First-principles data

harmonic transition-state theory on RPBE//rev-vdW-DF2 gives the step from cyclo[C(C(CH2)2)CH(O)CHC(CH2)CHCH]* and O* (initial state) to cyclo[C(C(CH2)2)CH(O)CHC(CH)CHCH]* and OH* (final state) on the Ru(0001) facet a log10(kf/s⁻¹) at 200 °C, per site at unit coverages of -6.2, a log10(kf/s⁻¹) at 300 °C, per site at unit coverages of -2.8, a log10(kf/s⁻¹) at 400 °C, per site at unit coverages of -0.3 and a log10 of the backward rate constant in site⁻¹ s⁻¹ at 300 °C and unit coverages of 6.8. harmonic transition-state theory on rev-vdW-DF2 gives the decomposition of surface-bound BH3 to surface-bound BH2 and hydrogen adatom on Mo(321) (remark: this method missed its lab check on barriers) a log10 kf(200 °C) in s⁻¹ of 13.0, a log10 kf(300 °C) in s⁻¹ of 13.1, a log10 kf(400 °C) in s⁻¹ of 13.1, a log10 of the backward rate constant in site⁻¹ s⁻¹ at 300 °C and unit coverages of 7.2 and a log10 of the reactive sticking coefficient at 300 °C of 0.0.